Calculated properties

Ba$_{3}$Pd$_{2}$Ag$_{2}$ in Immm, no. 71 | r2SCAN | cell volume per atom 30.4 Å^3/atom
KPt(110) surface in Cmcm, no. 63 | PBE | E$_{vac}$ − E$_{F}$ 2.08 eV
Mo2O4(P2O7) in P21/m | r2SCAN+rVV10 | volumetric mass density 3.68 g/cm3 | E$_{compound}$ − E$_{competing}$ phases 13 meV/atom | cohesive energy (E$_{coh}$) 5.56 eV/atom
ThSi$_{2}$ in I4$_{1}$/amd, no. 141 | PBE | heat of formation -0.61 eV/atom; vs experimental value: formation enthalpy -42 kcal/mol (Cc (tetragonal, α), 298 K)
ErScIr2 in Fm-3m | r2SCAN | heat of formation -1.02 eV/atom
cubic perovskite CsSnCl$_{3}$ | r2SCAN+rVV10 | volumetric mass density 3.53 g/cm3 | E$_{compound}$ − E$_{competing}$ phases 27 meV/atom | cohesive energy (E$_{coh}$) 3.33 eV/atom; vs experimental value: CsSnCl3 (monoclinic, P21/c): density 3.45 g/cm³ (single crystal, directly measured density)
Cd$_{2}$Nb$_{2}$O$_{7}$ in Fd$\bar{3}$m, no. 227 | r2SCAN+rVV10 | volumetric mass density 6.25 g/cm3 | E$_{compound}$ − E$_{competing}$ phases 13 meV/atom | cohesive energy (E$_{coh}$) 5.68 eV/atom; vs experimental value: density 6.28 g/cm³ (cubic, 298 K)
Al$_{3}$As$_{2}$P in Cmc2$_{1}$, no. 36 | r2SCAN | volumetric mass density 3.28 g/cm3 | E$_{compound}$ − E$_{competing}$ phases 8 meV/atom | cohesive energy (E$_{coh}$) 3.97 eV/atom